Computed values

orthorhombic MoGeSi (space group F222, #22) by HSE06 -> calculated VBM–CBM gap 0.00 eV
tetragonal lithium selenoindate (space group P-4m2, #115), with the lattice vectors of LiGaSe2 by r2SCAN50 -> calculated VBM–CBM gap 5.19 eV; vs measured: unstrained LiInSe2 (Pna21): band gap 2.85 eV
B2 rhodium aluminide (space group Pm-3m, #221), under biaxial strain of -3% in the (110) plane, other dimensions fixed by HSE03 -> calculated VBM–CBM gap 0.00 eV
tetragonal RbTl2NbSe4 (space group I-42m, #121), P = 3 GPa by PBEsol+DMFT -> calculated VBM–CBM gap 1.69 eV
Mg4IrCu (space group I422), at 7.5 GPa by GGA-PBEsol -> calculated VBM–CBM gap 0.00 eV
orthorhombic V5Fe (space group Cmmm, #65) by HISS -> calculated VBM–CBM gap 0.00 eV
MgZn3S2Te2 (space group Pm) by HISS+SOC -> calculated VBM–CBM gap 1.96 eV
tetragonal Ta3W2Ru (space group P4/mmm, #123) by LDA -> calculated VBM–CBM gap 0.00 eV
monoclinic CaZrSn2O7 (space group C2, #5) by DSH -> calculated VBM–CBM gap 6.17 eV
tetragonal BaInAlTe4 (space group P4/nbm, #125) by TASK -> calculated VBM–CBM gap 1.73 eV
L12 TiPd3 (space group Pm-3m, #221), [111] axis strained uniaxially by -1.5% by OFR2 -> calculated VBM–CBM gap 0.00 eV
rhombohedral Ca2Rh3As (space group R-3m, #166), under biaxial strain of +1% in the (0001) plane, other dimensions fixed by HSE06 -> calculated VBM–CBM gap 0.00 eV
orthorhombic dimagnesium tricarbide (space group Pnnm, #58), +2.25% [001]/[010] shear strain by HSE06 -> calculated VBM–CBM gap 2.45 eV
SrTaP2O8 (space group C2/m), +2% biaxial strain in the (001) plane by HSE06 -> calculated VBM–CBM gap 0.00 eV
Pb3Zn2Se5 (space group R3m), +2% biaxial strain in the (0001) plane by rVV10 -> calculated VBM–CBM gap 0.60 eV
rhombohedral B3GaAlSb5 (space group R3m, #160) by GGA-PBEsol -> calculated VBM–CBM gap 0.00 eV